DFT results

When Pt2Si in I4/mmm, tetragonal is calculated with r2SCAN meta-GGA (remark: not checked against measurements), the bulk ballistic conductance per area at 300 K (along [100]) is 0.497 ×10¹⁵ S/m².

When Ca5Ti4O13 in the Ruddlesden-Popper structure (zero applied stress) is calculated with DFT-LDA (remark: not checked against measurements), the energy relative to 4 perovskite CaTiO3 + 1 rock-salt CaO is 145.1 meV per formula unit.

When a ferroelectric Pca2_1 Hf0.5Zr0.5O2(001) film sandwiched between O-terminated IrO2(100) electrodes under short-circuit conditions (8 cation planes thick, ordered alloy, rutile IrO2 strained to fit the film, abrupt single-domain model, polarization counted from cubic fluorite, with 1/2 N added for each outermost cation at its top interface, polarized away from the top interface, at the interface that the polarization points away from) is calculated with r²SCAN+rVV10 (remark: not checked against measurements; an electrode reconstructed; the film reconstructed here), the areal density of N-N bonds is 1.3 per nm², the shortest length of N-N bonds is 1.12 Å, the mean length of N-N bonds is 1.12 Å, the areal density of N-O bonds is 1.3 per nm², the shortest length of N-O bonds is 1.30 Å and the mean length of N-O bonds is 1.30 Å.

When Mg on Ga's site next to a vacancy of Ga in wurtzite GaN in P63mc (net spin 2 μB at charge +2 and 1 μB at charge +1) is calculated with HSE06 hybrid DFT (remark: the same atoms are lower as another defect; the carrier changes its orbital on the way; from an extrapolated curve; such barriers missed their lab check, and real ones can be far lower), the Marcus capture barrier (electron capture at charge +2) is 1.66 eV, the classical capture barrier from the configuration-coordinate curves (hole capture at charge +1) is 0.02 eV and the Marcus capture barrier (hole capture at charge +1) is 0.01 eV.